Simulation summary

[r²SCAN] SrTiNb2N5 in Immm: ρ = 5.45 g cm⁻³, formation energy ΔE_cp relative to the most competing phases = 59 meV per atom, atomisation energy per atom = 6.11 eV per atom, DOS at the Fermi level = 0.26 per eV per atom
[r²SCAN] HfMo2O5 in P21/c: ρ = 8.14 g cm⁻³, formation energy ΔE_cp relative to the most competing phases = 110 meV per atom, atomisation energy per atom = 6.48 eV per atom, DOS at the Fermi level = 0.15 per eV per atom
[r²SCAN] Cs9(CN)2Cl7 in Cm: ρ = 3.80 g cm⁻³, atomisation energy per atom = 3.68 eV per atom
[r²SCAN+D4] Au3AsSe4 in I-42m: ρ = 8.06 g cm⁻³, formation energy ΔE_cp relative to the most competing phases = 215 meV per atom, DOS at the Fermi level = 0.32 per eV per atom
[r²SCAN+rVV10] Ge2TaSe4 in P-3m1: ρ = 6.64 g cm⁻³, formation energy ΔE_cp relative to the most competing phases = 28 meV per atom, atomisation energy per atom = 4.41 eV per atom, DOS at the Fermi level = 0.22 per eV per atom
[r²SCAN] WMo2B2 in Cmmm: ρ = 11.56 g cm⁻³, formation energy ΔE_cp relative to the most competing phases = 52 meV per atom, atomisation energy per atom = 6.69 eV per atom, DOS at the Fermi level = 0.45 per eV per atom
[r²SCAN] Pd2MnIn in Fm-3m: ρ = 9.80 g cm⁻³, formation energy ΔE_cp relative to the most competing phases = -4 meV per atom, atomisation energy per atom = 4.02 eV per atom, DOS at the Fermi level = 0.41 per eV per atom
[r²SCAN+rVV10] ZnCrTiSe3S in Cm: ρ = 5.10 g cm⁻³, formation energy ΔE_cp relative to the most competing phases = 22 meV per atom, atomisation energy per atom = 4.17 eV per atom
[r²SCAN] CaPtOF2 in Pmm2: ρ = 7.15 g cm⁻³, formation energy ΔE_cp relative to the most competing phases = 82 meV per atom, DOS at the Fermi level = 0.25 per eV per atom
[r²SCAN] Sc4CS4 in C2/m: ρ = 3.22 g cm⁻³, formation energy ΔE_cp relative to the most competing phases = 56 meV per atom, atomisation energy per atom = 5.82 eV per atom
[r²SCAN] PtO(OH)2 in P212121: ρ = 8.02 g cm⁻³, atomisation energy per atom = 3.89 eV per atom
[r²SCAN] GeIrO4 in Cmmm: ρ = 9.02 g cm⁻³, formation energy ΔE_cp relative to the most competing phases = 99 meV per atom, atomisation energy per atom = 5.01 eV per atom, DOS at the Fermi level = 0.24 per eV per atom
[r²SCAN] YNi2Au3 in P6/mmm: ρ = 12.64 g cm⁻³, formation energy ΔE_cp relative to the most competing phases = 208 meV per atom, atomisation energy per atom = 4.25 eV per atom, DOS at the Fermi level = 0.35 per eV per atom
[r²SCAN] ScGaSiO5 in Cc: ρ = 4.13 g cm⁻³, formation energy ΔE_cp relative to the most competing phases = 46 meV per atom, atomisation energy per atom = 6.19 eV per atom
[r²SCAN] BaScCo3 in R3m: ρ = 4.80 g cm⁻³, formation energy ΔE_cp relative to the most competing phases = 427 meV per atom, atomisation energy per atom = 3.79 eV per atom, DOS at the Fermi level = 0.82 per eV per atom
[r²SCAN+rVV10] Mg3BiAs2P in P3m1, spin-restricted: ρ = 4.96 g cm⁻³, atomisation energy per atom = 3.07 eV per atom, DOS at the Fermi level = 0.08 per eV per atom
[r²SCAN] LaMnFeCrN4 in P1: ρ = 5.96 g cm⁻³, formation energy ΔE_cp relative to the most competing phases = 87 meV per atom, atomisation energy per atom = 5.09 eV per atom, DOS at the Fermi level = 0.13 per eV per atom
[r²SCAN+U] Mg10Mn2V3O15 in Cm: ρ = 4.26 g cm⁻³, formation energy ΔE_cp relative to the most competing phases = 31 meV per atom
[r²SCAN] SrZnAl2S5 in P21: ρ = 2.79 g cm⁻³, formation energy ΔE_cp relative to the most competing phases = 80 meV per atom, atomisation energy per atom = 4.26 eV per atom
[PBEsol] MnNbN in P4/nmm: ρ = 8.32 g cm⁻³, formation energy ΔE_cp relative to the most competing phases = 92 meV per atom, DOS at the Fermi level = 0.77 per eV per atom
[r²SCAN+rVV10] Fe2NbSb in P4/mmm: ρ = 8.64 g cm⁻³, formation energy ΔE_cp relative to the most competing phases = 327 meV per atom, atomisation energy per atom = 4.73 eV per atom, DOS at the Fermi level = 0.47 per eV per atom
[r²SCAN] CaPb2IrO6 in P21/c: ρ = 8.84 g cm⁻³, atomisation energy per atom = 4.71 eV per atom, DOS at the Fermi level = 0.037 per eV per atom
[r²SCAN+U] Mn5GeO12 in Cmmm: ρ = 5.37 g cm⁻³
[r²SCAN] rock-salt LaO: ρ = 7.54 g cm⁻³, atomisation energy per atom = 6.44 eV per atom, DOS at the Fermi level = 0.52 per eV per atom
[r²SCAN+U] MnO in P42/mnm: ρ = 4.23 g cm⁻³, formation energy ΔE_cp relative to the most competing phases = 36 meV per atom; vs experiment: MnO (manganosite, periclase group, Fm-3m): density 5.365 g/cm³
[r²SCAN+rVV10] Mn3RuGaSb5 in P63mc: ρ = 6.99 g cm⁻³, formation energy ΔE_cp relative to the most competing phases = 139 meV per atom, atomisation energy per atom = 3.53 eV per atom, DOS at the Fermi level = 0.44 per eV per atom
[r²SCAN+U] Mn2Au2O5 in P-1: ρ = 8.64 g cm⁻³, formation energy ΔE_cp relative to the most competing phases = 34 meV per atom, DOS at the Fermi level = 0.20 per eV per atom
[r²SCAN] Cu3Si2B2 in R-3, spin-restricted: ρ = 5.00 g cm⁻³, atomisation energy per atom = 4.60 eV per atom, DOS at the Fermi level = 0.155 per eV per atom
[r²SCAN] MnZnAl2 in I4/mmm: ρ = 5.12 g cm⁻³, atomisation energy per atom = 3.19 eV per atom, DOS at the Fermi level = 0.237 per eV per atom
[r²SCAN] Sr2ScRuO6 in P21/c: ρ = 5.48 g cm⁻³, formation energy ΔE_cp relative to the most competing phases = -70 meV per atom, atomisation energy per atom = 5.87 eV per atom
[r²SCAN] Ca3NbO5 in P21/c: ρ = 4.15 g cm⁻³, formation energy ΔE_cp relative to the most competing phases = 74 meV per atom, atomisation energy per atom = 6.09 eV per atom
[r²SCAN] Ca4O3 in Pm-3m: ρ = 3.01 g cm⁻³, formation energy ΔE_cp relative to the most competing phases = 121 meV per atom, atomisation energy per atom = 5.05 eV per atom, DOS at the Fermi level = 0.02 per eV per atom